First-principles data

* Ni₂VTiSi₃Ge (C2/m, monoclinic): DFT-PBEsol near-Fermi-level density of states (DOS, window half-width ≈ 0.4 eV) 0.626 states/eV per atom
* Ag₇Au₂ (P3̄1m, trigonal): MGGAC near-Fermi-level density of states (DOS, window half-width ≈ 0.4 eV) 0.242 states/eV per atom
* cubic titanium trialuminide, silicon-for-aluminum substitution, substitution level 1/48: DFT-PBEsol near-Fermi-level density of states (DOS, window half-width ≈ 0.4 eV) 0.547 states/eV per atom
* Nb2W2MoC5 (P3m1), neutral Mo vacancy, 40-atom cell: DFT-PBEsol near-Fermi-level density of states (DOS, window half-width ≈ 0.4 eV) 0.403 states/eV per atom
* Pt₃B (P6₃22, hexagonal): HSE12 near-Fermi-level density of states (DOS, window half-width ≈ 0.4 eV) 0.224 states/eV per atom
* In₇Te (Fm3̄m, cubic), neutral interstitial nitrogen atom, 32-atom supercell: optPBE-vdW near-Fermi-level density of states (DOS, window half-width ≈ 0.4 eV) 0.462 states/eV per atom
* CoRu₅Ta₂ (P4/mmm, tetragonal), niobium-for-tantalum substitution (next to 4 Co and 8 Ru), 12.5% Nb doping: DFT-r2SCAN near-Fermi-level density of states (DOS, window half-width ≈ 0.4 eV) 1.067 states/eV per atom
* La8GeSe4S3 (R-3m): vdW-DF3-opt2 near-Fermi-level density of states (DOS, window half-width ≈ 0.4 eV) 0.492 states/eV per atom
* HgRbCsF₆ (P3m1, trigonal), neutral interstitial hydrogen atom, 27-atom supercell: DFT (LDA) (remark: doubtful: the cells may differ in a second way, such as a distortion that only some of them made, so their differences needn't come from the stated change) near-Fermi-level density of states (DOS, window half-width ≈ 0.4 eV) 0.588 states/eV per atom
* Co5PdNi6 (Cmmm), neutral Co vacancy (site 1 of 3), 36-atom cell: DFT-PBEsol near-Fermi-level density of states (DOS, window half-width ≈ 0.4 eV) 1.171 states/eV per atom, spin polarisation near the Fermi level -67.76 %, net μ_spin per cell 37.43 Bohr magnetons, highest spin moment of any atom 1.860 Bohr magnetons
* Sn₃ZnPt₄Ca₂ (P4̄m2, tetragonal), neutral calcium vacancy defect, 30-atom supercell: rev-vdW-DF2 near-Fermi-level density of states (DOS, window half-width ≈ 0.4 eV) 0.523 states/eV per atom
* InCuSc (P6₃/mmc, hexagonal), neutral copper vacancy defect, 36-atom supercell: r2SCAN+SOC near-Fermi-level density of states (DOS, window half-width ≈ 0.4 eV) 0.651 states/eV per atom
* CsHfTe2 (R3m): DFT-r2SCAN near-Fermi-level density of states (DOS, window half-width ≈ 0.4 eV) 0.485 states/eV per atom
* Co₂YGe₂ (Cmme, orthorhombic), palladium-for-cobalt substitution (5-fold site), substitution level 1/12: SG4 near-Fermi-level density of states (DOS, window half-width ≈ 0.4 eV) 0.735 states/eV per atom
* Al₂YLa (P4/mmm, tetragonal), germanium-for-aluminum substitution, substitution level 1/16: DFT-HSE06 near-Fermi-level density of states (DOS, window half-width ≈ 0.4 eV) 0.362 states/eV per atom
* Zn₃Pd₂Sc (P6/mmm, hexagonal): DFT-r2SCAN near-Fermi-level density of states (DOS, window half-width ≈ 0.4 eV) 0.523 states/eV per atom